DFT results

[r2SCAN+rVV10] Nd4Cu3Bi8 (space group P-4m2): cell volume per atom = 26.8 Å3/atom